At the DFT-r2SCAN level, Mn in place of Si at the coincident-lattice interface between the Si-terminated (111) face of NiSi2 and the O-terminated (0001) face of α-quartz SiO2 (substituting for Si 2.0 Å from the interface plane, one solute atom per 0.88 nm², matched at 7:4 surface cells, rotated by 19.1°, SiO2 strained by 2.4% and 2.4%) (remark: not checked against measurements; an idealized interface, with no sites tried inside the SiO2; the partner has distorted) shows a segregation energy from a substitutional site in bulk NiSi2 (negative if bound) of 0.87 eV. According to DFT-r2SCAN, As replacing Si at the NiSi2(111)/TiN(111) coincidence interface (Si-terminated NiSi2, N-terminated TiN) (substituting for Si 1.2 Å from the interface plane, one solute atom per 0.88 nm², matched at 7:12 surface cells, rotated by 10.9°, TiN strained by -2.8% and -2.8%) (remark: not checked against measurements; an idealized interface, with no sites tried inside the TiN) has a segregation energy from a substitutional site in bulk NiSi2 (negative if bound) of -0.42 eV. According to RPBE, P on the Si site at the Si-terminated NiSi2(111)/Si-terminated 3C-SiC(111) coincidence interface (one solute atom per 1.13 nm², matched at 9:13 surface cells, rotated by 13.9°, SiC strained by 2.9% and 2.9%) (remark: not checked against measurements; an idealized interface, with no sites tried inside the SiC) has a segregation energy from a substitutional site in bulk NiSi2 (negative if bound) (most stable site) of -0.61 eV. According to DFT-r2SCAN, substitutional Ti on Si sites at the Σ11 (113)[1-10] symmetric tilt grain boundary of fluorite-type NiSi2 (substituting for Si on the boundary plane, one solute atom per 0.72 nm²) (remark: not checked against measurements) has a segregation energy from a substitutional site in bulk NiSi2 (negative if bound) of -1.32 eV.